Simulation summary

compound  symmetry  method  magnetic moment [Bohr magnetons per atom]
cubic HfOS (hafnium oxysulfide)  P2<sub>1</sub>3  DFT (r2SCAN)  0.0
orthorhombic SnCd<sub>3</sub>AsPSe<sub>2</sub>  Pmm2  HSEsol  0.0